Relaxed structures from a DFT study of the reaction CH2CH(CH3)2* → H* + CH2C(CH3)2(g) (β-hydride elimination; the group's β H atom goes to the Ge atom that bore the alkyl) at the two atoms of one dimer (Ge-CH2CH(CH3)2 and Ge-H) on otherwise H-covered Ge(001)-2×1

They can include metastable forms and reference structures, such as a clean host or a free molecule. Learned potentials proposed many of the starting structures, and made any amorphous part.

A slab (C4Ge112H56), relaxed in r2SCAN+rVV10 with the first 64 atoms held:
172
Lattice="16.001 0 0 0 16.001 0 0 0 27.5" pbc="T T F"
H 2 0.829 6
H 6 0.829 6
H 10.001 0.829 6
H 14.001 0.829 6
H 2 3.171 6
H 6 3.171 6
H 10.001 3.171 6
H 14.001 3.171 6
H 2 4.829 6
H 6 4.829 6
H 10.001 4.829 6
H 14.001 4.829 6
H 2 7.171 6
H 6 7.171 6
H 10.001 7.171 6
H 14.001 7.171 6
H 2 8.83 6
H 6 8.83 6
H 10.001 8.83 6
H 14.001 8.83 6
H 2 11.172 6
H 6 11.172 6
H 10.001 11.172 6
H 14.001 11.172 6
H 2 12.83 6
H 6 12.83 6
H 10.001 12.83 6
H 14.001 12.83 6
H 2 15.172 6
H 6 15.172 6
H 10.001 15.172 6
H 14.001 15.172 6
Ge 2 2 7
Ge 6 2 7
Ge 10.001 2 7
Ge 14.001 2 7
Ge 2 6 7
Ge 6 6 7
Ge 10.001 6 7
Ge 14.001 6 7
Ge 2 10.001 7
Ge 6 10.001 7
Ge 10.001 10.001 7
Ge 14.001 10.001 7
Ge 2 14.001 7
Ge 6 14.001 7
Ge 10.001 14.001 7
Ge 14.001 14.001 7
Ge 0 2 8.414
Ge 4 2 8.414
Ge 8.001 2 8.414
Ge 12.001 2 8.414
Ge 0 6 8.414
Ge 4 6 8.414
Ge 8.001 6 8.414
Ge 12.001 6 8.414
Ge 0 10.001 8.414
Ge 4 10.001 8.414
Ge 8.001 10.001 8.414
Ge 12.001 10.001 8.414
Ge 0 14.001 8.414
Ge 4 14.001 8.414
Ge 8.001 14.001 8.414
Ge 12.001 14.001 8.414
Ge 4.032 0 9.822
Ge 7.969 0 9.822
Ge 12.032 0.001 9.822
Ge 15.971 0 9.822
Ge 4.032 4 9.821
Ge 7.967 4 9.822
Ge 12.029 3.999 9.821
Ge 15.969 4 9.82
Ge 4.033 8.001 9.823
Ge 7.968 8.001 9.823
Ge 12.032 8.001 9.821
Ge 15.971 8.001 9.822
Ge 4.035 12 9.823
Ge 7.968 12 9.824
Ge 12.03 12.002 9.821
Ge 15.972 12.001 9.822
Ge 2.001 -0.001 11.149
Ge 10.001 0.002 11.148
Ge 2 3.997 11.146
Ge 9.998 4.002 11.148
Ge 2.002 7.999 11.15
Ge 10 8.001 11.148
Ge 2.003 11.998 11.149
Ge 10 11.999 11.149
Ge 6 -0.001 11.321
Ge 14.002 0.001 11.318
Ge 5.999 4.002 11.321
Ge 13.999 3.997 11.314
Ge 6 8.001 11.324
Ge 14.001 8 11.317
Ge 6.001 11.996 11.326
Ge 14.001 12.004 11.314
Ge 2.001 1.999 12.511
Ge 10 2.002 12.51
Ge 1.998 5.996 12.508
Ge 9.998 6.002 12.51
Ge 2.006 9.999 12.515
Ge 10.002 9.999 12.513
Ge 2.002 13.999 12.511
Ge 10.003 14.002 12.509
Ge 6.001 2.001 12.782
Ge 14.001 2.001 12.78
Ge 6.003 6.001 12.784
Ge 13.998 5.995 12.772
Ge 6.005 9.997 12.795
Ge 14.001 10.005 12.772
Ge 6.002 13.999 12.783
Ge 14.003 14.002 12.778
Ge 0.118 1.999 14.07
Ge 3.882 1.998 14.071
Ge 8.118 2.004 14.071
Ge 11.883 2.003 14.07
Ge 0.11 5.992 14.06
Ge 3.879 5.997 14.069
Ge 8.12 6.022 14.075
Ge 11.886 6.001 14.063
Ge 0.113 10.004 14.061
Ge 3.883 9.994 14.087
Ge 8.128 9.993 14.083
Ge 11.89 10.002 14.065
Ge 0.119 14 14.068
Ge 3.883 13.997 14.073
Ge 8.122 14.004 14.069
Ge 11.887 14.004 14.066
Ge 0.752 -0.001 15.33
Ge 8.755 0.003 15.33
Ge 11.25 0.002 15.329
Ge 0.749 3.999 15.331
Ge 3.245 3.999 15.331
Ge 8.752 4.01 15.324
Ge 11.248 4.005 15.328
Ge 0.725 7.996 15.313
Ge 3.213 7.988 15.327
Ge 11.257 8.002 15.319
Ge 0.749 11.999 15.329
Ge 3.244 12 15.338
Ge 8.764 12.006 15.327
Ge 11.258 12.002 15.325
Ge 3.247 15.999 15.33
Ge 8.762 8.004 15.374
H 6.424 9.907 16.431
H 6.121 7.448 16.675
H 3.782 -0.001 16.773
H 8.219 0 16.772
H 11.788 0.001 16.771
H 0.214 4.001 16.773
H 3.779 4.004 16.775
H 8.222 3.998 16.771
H 11.783 4.004 16.772
H 0.198 7.994 16.759
H 3.689 7.958 16.789
H 11.804 8 16.76
H 0.211 11.997 16.771
H 3.772 12.009 16.784
H 8.239 12.019 16.774
H 11.793 12.001 16.768
H 0.216 15.998 16.772
C 8.156 7.843 17.249
C 6.228 9.461 17.41
C 6.649 7.996 17.469
H 8.493 6.846 17.553
H 5.163 9.575 17.617
H 8.711 8.568 17.854
H 6.779 10.043 18.155
H 6.505 6.319 18.849
C 6.244 7.378 18.806
H 5.168 7.472 18.969
H 6.754 7.886 19.63
